First-principles data

Q: What does RPBE on rescaled r2SCAN geometries give for V_Ta⁰ in TiTaN2 (titanium tantalum nitride) (No. 141) (reconstructed geometry, one Ti leaves its site to form an antisite Ti_Ta, μ_Ta = μ(pure Ta)) (remark: not checked against measurements; the real crystal is probably full of vacancies, unlike this ideal one)?
A: The energy of formation is -0.4 eV.

Task: estimate the r2SCAN+rVV10 on rescaled r2SCAN geometries result for a neutral N vacancy in Nb4N3 (I4/mmm) (the lowest of the inequivalent N sites, removed N referred to the pure element) (remark: not checked against measurements).
Answer: energy of formation 2.6 eV